Computed values

compound & case & theory & remark & ΔE_rxn for the ligand-uptake step [eV] \\
\hline
ZrF4(100) in the β phase & reaction Zr(OCH3)2* + F* + CH3OH(g) → Zr(OCH3)3* + HF(g) at a top Zr atom (originally bonded to 6 F), 1.54 nm² surface cell & rev-vdW-DF2//r2SCAN+rVV10 & not checked against measurements; a state may be metastable & 0.48 \\